Computed values

At the r²SCAN with HSE06 band edges level, the point defect S_Ga in tetragonal Cu₂GaBS₄ (I4̄) (remark: further charges may be stable) shows a no. of unpaired e⁻ (charge 0) of 1, a no. of unpaired e⁻ (charge -1) of 0.00, a no. of unpaired e⁻ (charge -2) of 1 and a no. of unpaired e⁻ (charge -3) of 0.00. At the r2SCAN meta-GGA level, the (101̄0) surface of hexagonal intermetallic BaIrAl₉ (P6₃/mmc) (top layer 2 Ba, then Al and, on the other side, top layer Al, then 4 Al) shows an average surface formation energy of 1.01 J m-2 and an average tensile surface stress (τ11 + τ22)/2 of 0.2 N/m. According to HSE06 hybrid DFT, the point defect Taᵢ in tetragonal lutetium tantalum oxide LuTaO₄ (I4₁/a) (remark: further charges may be stable; From another starting structure this defect rearranged the whole cell, so a lower form exists, its energies are upper limits, and its levels may be wrong) has a transition level (+5/+3) above Ev of 3.62 eV, a transition level (+5/+3) below Ec of 2.39 eV, a transition level (+3/+1) above Ev of 3.98 eV, a transition level (+3/+1) below Ec of 2.03 eV, a donor level (+1/0) above Ev of 4.87 eV and a donor level (+1/0) below Ec of 1.13 eV. According to HSE06 hybrid DFT, H migration by the interstitial mechanism in InGaAs2 (P-4m2) (ordered zinc-blende, charge +1) has a migration energy barrier along the [0 1 0] direction of 0.71 eV. At the r²SCAN+rVV10 level, the (100) surface of Ba3Hf2S7 (I4/mmm) (ending in Ba3Hf2S7 over Ba3Hf2S7) shows a filled surface-state position with respect to the VB maximum of 0.55 eV and a direction-averaged surface stress (tensile positive) of 0.8 N/m. At the r²SCAN with HSE06 band edges level, the point defect Ba_Y in monoclinic BaY₄Si₅O₁₇ (P2₁/m) (crystallographic site 4f, (x, y, z) = (0.35, 0.66, 0.02)) (remark: further charges may be stable) shows a no. of unpaired e⁻ (charge 0) of 1 and a no. of unpaired e⁻ (charge -1) of 0.00. According to r²SCAN with HSE06 band edges, Bi on Ge's site in Bi12GeO20 (I23) (in the growth that favours it most) has a midgap formation energy of 0.78 eV. At the r²SCAN with HSE06 band edges level, the point defect Geᵢ in monoclinic TiGeO₄ (P2₁/c) (remark: further charges may be stable) shows a transition level (+4/+3) above Ev of 2.94 eV and a transition level (+4/+3) below Ec of 0.28 eV. According to r²SCAN with HSE06 band edges, the point defect O_N in tetragonal Mg₂NF (I4₁/amd) (growth conditions most conducive to defect formation) has an E_form at the VBM (q = +1) of -1.70 eV, an E_form at the VBM (q = 0) of 1.86 eV and an E_form at the VBM (q = -1) of 6.20 eV. According to r²SCAN with HSE06 band edges, the point defect C_N in tetragonal SrMg₃SiN₄ (I4₁/a) (16f lattice site located at 0.05, 0.08, 0.2) has a zero-phonon line for electron capture in charge state 0 of 2.15 eV, a lattice relaxation energy for electron capture by the 0 charge state of 0.80 eV, an average phonon energy for electron capture in charge state 0 of 64 meV, a lower bound to the Huang-Rhys S factor for electron capture at a centre in charge state 0 of 12.6, a classical ΔEb for nonradiative electron capture at charge 0 of 0.57 eV and a PL band maximum ħω_max for radiative capture of a CBM electron in charge state 0 of 1.35 eV. At the r2SCAN meta-GGA level, the (001) surface of Tb2Rh3Sn5 (Cmc21) (ending in TbRh over TbSn) shows an electron work function of 3.5 eV. At the DD-RSH-CAM level, the point defect Cl_O in γ-Ba₄Ta₂O₉ (P6₃/m) (12i position, fractional coordinates 0.11, 0.36, 0.61) (remark: further charges may be stable) shows a donor level (+1/0) above Ev of 5.43 eV, a donor level (+1/0) below Ec of 1.70 eV, an acceptor level (0/-1) above Ev of 6.10 eV and an acceptor level (0/-1) below Ec of 1.03 eV. According to r²SCAN with HSE06 band edges, the point defect Cl_O in monoclinic Li₃SbO₄ (P2/c) (at (0.26, 0.14, 0.02), Wyckoff 4g, synthesis conditions most conducive to this defect) has a midgap formation energy of 1.37 eV. At the r²SCAN with HSE06 band edges level, the point defect Hᵢ in orthorhombic calcium magnesium germanide CaMgGe (Pnma) (growth conditions most conducive to defect formation) shows a midgap formation energy of 0.73 eV. According to r2SCAN meta-GGA, the (1 1 2) surface of tetragonal LaNi₂B₂C (I4/mmm) (top layer B, then LaNi₂C) has an outward relaxation of surface B atoms relative to the slab center of -0.28 angstrom. According to r²SCAN+rVV10, the (0 0 1) surface of orthorhombic Ag₂HgGeTe₂Se₂ (Fmm2) (top layer a half layer of Ag, then 2 Te) has an electron work function of 4.4 eV. At the r2SCAN meta-GGA level, a self-trapped hole in BaGe4O9 (P321) shows a self-trapping energy of 0.97 eV, an energy level above the valence band maximum of 2.42 eV and a lattice deformation energy of 1.45 eV. At the r²SCAN+rVV10 level, the (1 1 0) surface of orthorhombic Cd₄Te₃S (Pmn2₁) (top layer Te, then Cd and Te) shows a direction-averaged surface stress (tensile positive) of 0.4 N/m. At the r²SCAN with HSE06 band edges level, the point defect Zr_Sc in hexagonal scandium aluminum carbide ScAl₃C₃ (P6₃/mmc) shows a donor level (+1/0) above Ev of 0.73 eV and a donor level (+1/0) below Ec of 0.01 eV. According to r2SCAN meta-GGA, monoclinic zirconium tantalum carbide Zr₂TaC₂ (C2/c) has a Ta–C nearest-neighbor distance of 2.13 angstrom and a Zr–C nearest-neighbor distance of 2.30 angstrom. According to r²SCAN with HSE06 band edges, the point defect Hf_Na in NASICON-type NaHf₂(AsO₄)₃ has a transition level (+3/+1) above Ev of 2.65 eV, a transition level (+3/+1) below Ec of 3.55 eV, a transition level (+1/-1) above Ev of 3.73 eV and a transition level (+1/-1) below Ec of 2.46 eV. At the r²SCAN with HSE06 band edges level, the point defect V_Na in rhombohedral NaSn₂(PO₄)₃ (R3̄c) shows a no. of unpaired e⁻ (charge 0) of 1 and a no. of unpaired e⁻ (charge -1) of 0.00. At the HSE06 hybrid DFT level, the Al_Zn-Cl_O complex in zinc oxide ZnO shows a total magnetic moment in charge state +2 of 0 Bohr magnetons. At the r2SCAN meta-GGA level, the F_O-Nb_Hf complex in monoclinic HfO₂ (P2₁/c) shows a lowest energy found relative to the nearest-neighbour configuration for defects 3.57 Å apart in charge state +2 of -0.17 eV, a lowest energy found relative to the nearest-neighbour configuration for defects 3.73 Å apart in charge state +2 of -0.16 eV, a lowest energy found relative to the nearest-neighbour configuration for defects 3.92 Å apart in charge state +2 of -0.12 eV, a lowest energy found relative to the nearest-neighbour configuration for defects 4.28 Å apart in charge state +2 of -0.19 eV, a lowest energy found relative to the nearest-neighbour configuration for defects 4.52 Å apart in charge state +2 of -0.16 eV and a lowest energy found relative to the nearest-neighbour configuration for defects 4.77 Å apart in charge state +2 of -0.17 eV. At the DD-RSH-CAM level, interstitial H in NdEr3S6 (P21/m) (remark: 4f levels left out) shows a transition level (+1/-1) above Ev of 1.61 eV and a transition level (+1/-1) below Ec of 0.50 eV. According to r²SCAN+rVV10 with HSE06 band edges, the point defect S_P in orthorhombic barium indium phosphide Ba₂In₅P₅ (Pnma) (4c site (0.38, 0.25, 0.51)) has a donor level (+1/0) above Ev of 0.84 eV and a donor level (+1/0) below Ec of 0.02 eV. According to HSE06 hybrid DFT, the point defect Li_Mg in orthorhombic magnesium gallium fluoride MgGaF₅ (C222₁) (remark: further charges may be stable) has an acceptor level (0/-1) above Ev of 1.31 eV and an acceptor level (0/-1) below Ec of 7.03 eV. At the r2SCAN meta-GGA level, the (010) surface of MoCr2C (Cmcm) (ending in C over 2 Cr) shows an E_surf of 2.8 J m-2. According to r²SCAN with HSE06 band edges, Ba vacancy in Ba2GeO4 (P21/c) (site 4e at 0.32 0.66 0.58) has a PL band width W(300 K) for electron capture by the -1 state of 0.69 eV. According to r²SCAN with HSE06 band edges, the point defect Co_U in tetragonal potassium uranium oxide K₂UO₄ (I4/mmm) has a no. of unpaired e⁻ (charge +2) of 3, a no. of unpaired e⁻ (charge +1) of 4, a no. of unpaired e⁻ (charge -2) of 3 and a no. of unpaired e⁻ (charge -3) of 4. At the HSE06 hybrid DFT level, the F_O-Sr_Hf complex in monoclinic hafnium zirconium oxide HfZrO₄ (Pc) (atomically ordered alloy) shows a pair binding energy (Fermi level in the middle of the gap, isolated defects minus complex) of 0.77 eV, a pair binding energy (Fermi level at the conduction band minimum, isolated defects minus complex) of 0.41 eV and a pair binding energy (neutral defects, isolated defects minus complex) of 4.46 eV. According to HSE06 hybrid DFT, F on O's site in alpha-Bi2O3 (P21/c) (site 4e at 0.28 0.2 0.21) has a transition level (+1/-1) above Ev of 2.88 eV and a transition level (+1/-1) below Ec of 0.49 eV.